[HISS] single H substituting for one O in amorphous In–Sn oxide of composition In:Sn = 1:1, mean value over the sites (remark: a learned potential made the glass; not checked against measurements; some of its traps are shallow in r2SCAN, and may ionise in a larger cell; leaves out sites that trap nothing; at some sites another trap is over 1 eV lower): transition level below conduction band (+1/-1) = -0.57 eV, transition level below conduction band (+1/-1, after any downhill hop at each charge) = -0.88 eV